{"compound": "Ca₂Ni₄InSb₃", "space_group": "#21", "system": "substitutional Sr impurity at the Ca site, 1/6 substitution", "method": "AM05", "remark": "doubtful: it includes the strain energy of another functional's geometry", "substitution energy [eV]": -0.1}
{"compound": "TiPd₄", "space_group": "#87", "method": "GGA-PBEsol", "density of states within about 0.4 eV of the Fermi level [states/eV per atom]": 0.887}
{"compound": "Ni₅Ge", "space_group": "#65", "system": "(100) surface plane, thickness t = 5.3 Å", "method": "r²SCAN", "work function [eV]": 4.9}
{"compound": "Pt₃Au", "space_group": "#123", "method": "HSE", "calculated band gap [eV]": 0.0}